Compound  Symmetry  Case  Functional  Remark  Result
1T-TiSe2  P-3m1  sheet, 3 layers  DFT (LDA)  -  work function φ 5.50 eV
PtCuAl4  R-3m, No. 166  -  DFT-PBEsol  -  a 4.115 Å; cell length c 20.25 Å; ρ_calc 6.150 g cm⁻³; mean nearest-neighbour (NN) spacing 2.500 Å; minimum interatomic distance 2.481 Å
Ba2NaOsO6  Fm-3m, No. 225  neutral V_Ba, 30-atom supercell  DFT-PBE  -  net magnetic moment of the simulation cell (spin only) 0.000 Bohr magnetons; highest spin moment of any atom 0.000 Bohr magnetons
BiSbSeTe2  R3m, No. 160  -  HSE06@PBE  doubtful: the gap is so narrow that the bands may be crossed or inverted  calculated band gap 0.02 eV
B2 IrAl  -  neutral V_Ir, 32-atom supercell, Al-rich conditions  PET-OMat-S (machine-learned potential)  -  energy of formation -0.40 eV
TaW(1 0 0) surface  Cmmm, No. 65  8.0 Å thick  DFT (r2SCAN)  -  DOS within ~0.2 eV of E_F 0.984 states/eV per atom
PtCu(1 0 0) surface  C2/m, No. 12  6.6 Å thick  DFT (r2SCAN)  -  work function φ 4.64 eV
TiAl4  -  (001)-cut slab, ≈10-Å-thick layer, film plane {310} in the underlying cubic frame, outermost Al exchanged for Ga  DFT-PBE  -  mean nearest-neighbour (NN) spacing 2.713 Å; thickness between the outermost atoms 8.739 Å; nearest-neighbor distance between a substituted site and the rest of the film 2.667 Å
cubic tantalum carbide  -  O_C, sublattice concentration 1/16  optB88-vdW  -  DOS within ~0.4 eV of E_F 0.307 states/eV per atom
Y2TaNbO8  P2, No. 3  -  DFT (r2SCAN)  -  calculated band gap 4.00 eV
CaHfNi10  P6/mmm, No. 191  Cd_Ni (site 1 of 3), with 10% cadmium  DFT-PBEsol  -  a 4.806 Å; cell length c 8.022 Å; mean dopant-site bond length (CN = 6) 2.539 Å; relative change in mean atomic volume 6.314 %
CdCl2-type NiCl2  R-3m  sheet, 4 layers  rev-vdW-DF2  -  highest spin moment of any atom 1.423 Bohr magnetons
PdNiGeSi  Pmn2_1, No. 31  -  DFT (LDA)  -  calculated band gap 0.00 eV
MoPt2-type VPt2(0 1 0) surface  -  3.8 Å thick  DFT-PBEsol  -  mean nearest-neighbour (NN) spacing 2.540 Å; film thickness t from the outermost nuclear positions 2.403 Å; minimum interatomic distance 2.540 Å
Sr2HfTiO6  I4/m, No. 87  -  DFT-PBE  -  volume per atom 13.1 A^3/atom
FeCoNi2B2  Fmm2, No. 42  -  DFT (LDA)  -  DOS within ~0.2 eV of E_F 1.048 states/eV per atom; near-E_F spin polarization -33.71 %; highest spin moment of any atom 1.693 Bohr magnetons